Simulation summary

Crystal	System	Theory	Remark	log10 of that cell's dilute-gas permeability in mol/(m s Pa) at 25 °C	log10 of that cell's dilute-gas permeability in mol/(m s Pa) at 200 °C	log10 of that cell's dilute-gas permeability in mol/(m s Pa) at 400 °C	log10 of that cell's dilute-gas permeability in mol/(m s Pa) at 900 °C
compacted amorphous SiO2	one CH4 molecule, at one cell's bottleneck, in a ring of 7 Si and 7 O atoms, centred 1.84 Å from the nearest atom of the undisturbed glass, closest contact H to O 1.99 Å	transition-state theory on r²SCAN+rVV10	not checked against measurements; the glass is a bond-switching model; uncertain by an order of magnitude or more; a real film may be far more permeable	-76.7	-54.3	-42.9	-31.3